Calculated properties

r²SCAN-L gives a neutral magnesium-on-cobalt antisite defect in Mg2CoAl3 [P6_3/mmc, No. 194] (36-atom cell, from the pure elements) (remark: doubtful: it includes the strain energy of another functional's geometry) an E_f of 1.3 eV.